Calculated properties

Ga2Co5Mn (space group I4/mmm, tetragonal) was studied in r2SCAN, where its net transport spin polarization along the majority-spin direction equals 75 %, its minimum plasma energy ħω_p over all directions equals 4.69 eV, its maximum plasma frequency over all directions equals 5.02 eV, its ρλ equals 13.6 10⁻¹⁶ Ω m², its ρ × λ (best axis) equals 12.9 10⁻¹⁶ Ω m² and its ρλ figure of merit along the least favorable axis equals 15.2 10⁻¹⁶ Ω m².

The (10-2) surface of EuGd2BeO5 (space group P21/c) was studied in r2SCAN, where its surface energy equals 1.3 J/m^2.

Within r2SCAN, Ga2AlN3 (space group Cmc21) is found to have a bulk modulus B of 202 GPa.

In2CuPd3Mn2 (space group R3m, rhombohedral) was studied in r2SCAN, where its calculated E_gap equals 0.0 eV.